First-principles data

At the RPBE//rev-vdW-DF2 level, SiH2Cl adsorbed on Ru/Si-terminated CsCl-type RuSi(110) precovered with 16.5 Ru per nm² (0.97 nm² cell) (remark: the same calculation in rev-vdW-DF2 missed its lab check on clean surfaces; the program warned about an electronic state; an adsorbed state may be short-lived) shows a formation energy (against SiH4(g), HCl(g) and H2(g)) of -1.84 eV and a change in adsorption energy from the clean surface (positive if weaker) of -0.33 eV.

According to BEEF-vdW on rev-vdW-DF2 geometries, an ordered monolayer of the sulfonic acid C18H38O3S (R-SO3H → RSO3* + H*, R = octadecyl, H* on a surface anion) on bare hexagonal La2O3(0001) (4.99 molecules/nm², 2 per cell) (remark: this kind of calculation missed its lab check; such changes were mostly too negative; includes a rearrangement of the surface) has a change in work function on coating (the step in the vacuum level, with no band bending) of 0.03 eV.

According to r2SCAN on r2SCAN+rVV10 geometries, an O atom (bonded to H and C, and to Si of the surface) of intact adsorbed MeOH on 4H-SiC (11-20), clean (adsorbed at a surface density of 0.93 × 10¹⁴ per cm²) (remark: at best metastable, as a reacted form is lower) has a Bader charge of O (ground state) of -1.35 e, a Bader charge of O (with the core hole, counting its charge) of -0.86 e and an adsorbate's gain of Bader electrons with the core hole (which overstates the charge transfer) of 0.28.

According to DD-PBE0 on HSE06 geometries, a complex of Al incorporated on the Ga sublattice and Be incorporated on the Ga sublattice in GaN (charge 0, spin 1/2, about Cs symmetry, nucleus: Ga with 4 N at 1.93 to 1.95 Å, 1.94 Å from the atom with the most spin, mean of 2 alike) (remark: the isotropic part lacks core polarization) has an isotropic ⁶⁹Ga hyperfine coupling a of -91.2 MHz and an axial ⁶⁹Ga hyperfine coupling b (A∥ = a + 2b) of -0.69 MHz.

At the r2SCAN on HSE06 geometries level, Nb on Zr's site next to interstitial F in monoclinic ZrO2 (space group P21/c) (charge -2, spin 1, about C1 symmetry) shows a net spin on all the F atoms of 0.01 electrons, a net spin on all the Nb atoms of 1.39 electrons, a net spin on all the O atoms of 0.42 electrons and a net spin on all the Zr atoms of 0.19 electrons.

According to TASK, an O vacancy with added N near the interface of amorphous Al2O3 on amorphous InGaZn4O7 (6.4 Å into the amorphous InGaZn4O7 from interface 1) (remark: one site in one model; one charge is only metastable; the glass itself may hold the carrier; includes a wider rearrangement of the stack; the same calculation in HSE06 missed its lab check) has a transition level above valence band of amorphous InGaZn4O7 (+4/+3) of -0.53 eV.

According to RPBE on r2SCAN geometries, Be_{i} diffusion in hexagonal TaN (space group P-62m, #189) (remark: not checked against measurements; may not be converged with the cell's size) has a solution energy at the highest saddle (against bulk Be) of 5.59 eV.

At the r2SCAN on r2SCAN+rVV10 geometries level, a Cl atom (in Cl2MoO2; bonded to Mo; one of 2 alike) of reacted MoO2Cl2 (inserted into a surface Ge-Ge bond) on H-terminated Ge(100)-(2×1) (one H per dimer atom) (adsorbed at a surface density of 0.78 × 10¹⁴ per cm²) (remark: other products may be lower; less sure, as electrons probably drifted into a level that the hole pulls down) shows a Bader charge of Cl (with the core hole, counting its charge) of 0.06 e and an adsorbate's gain of Bader electrons with the core hole (which overstates the charge transfer) of 0.34.

At the binary-encounter-Bethe (BEB) theory on G0W0 levels//ωB97X-D3(BJ) level, gaseous GeCl2(NEt2) (name: dichloro(diethylamido)germanium) (remark: this method missed its lab check) shows a peak total electron-impact ionization cross section of 24.4 Å².

According to r2SCAN+rVV10, the band of the umbrella of CH3 bonded to O (2 modes per cell) at the reacting site after the step N-H* + SiPh(OMe)3 → N-SiPh(OMe)2* + MeOH on β-Si3N4(0001) functionalized with NH2 at 6.0/nm² and NH at 6.0/nm² (in-plane cell area of 1.5 nm²) (remark: such values missed their lab check in r2SCAN+rVV10; the product may have lower forms) has a harmonic wavenumber of the band's lowest mode of 1462 cm-1 and a harmonic wavenumber of the band's highest mode of 1469 cm-1.

At the B2GP-PLYP-D3(BJ)//ωB97X-D3(BJ) level, the gas-phase dissociative electron attachment e⁻ + FeCpEt(CO)2 → FeEt(CO)2 + Cp⁻ (remark: not checked against measurements; spin-contaminated) shows a thermochemical threshold energy at 0 K of 1.76 eV.

At the r2SCAN+rVV10 level, a shorted FeCAP made of (001)-oriented Pca21 Hf0.5Zr0.5O2 and Ti(0001) electrodes (8 cation planes thick, ordered alloy, hcp Ti strained to fit the film, abrupt single-domain model, polarization counted from cubic fluorite, planes counted from the interface that the polarization points away from) (remark: not checked against measurements; the film became distorted at an interface) shows a density of states at the Fermi level in cation plane 1 of 0.13 per eV per cation, a density of states at the Fermi level in cation plane 2 of 0.010 per eV per cation, a density of states at the Fermi level in cation plane 3 of 0.0012 per eV per cation, a density of states at the Fermi level in cation plane 4 of 0.00021 per eV per cation, a density of states at the Fermi level in cation plane 5 of 0.00073 per eV per cation and a density of states at the Fermi level in cation plane 6 of 0.0078 per eV per cation.